Computed values

| Formula | Case | Method | Remark | Reaction energy for desorption [eV] |
|---|---|---|---|---|
| otherwise clean InAs(110) | reaction Al(CH3)2* → AlCH3* + CH3(g) (desorption of a radical) at a surface As atom, 1.57 nm² cell | rev-vdW-DF2//r²SCAN+rVV10 | not checked against measurements | 2.79 |
| otherwise H-terminated diamond (110) surface | reaction NH2* → NH2(g) (desorption of a radical) at a surface C atom, H on an adjacent C, 1.07 nm² surface cell | r²SCAN+rVV10 | not checked against measurements | 3.00 |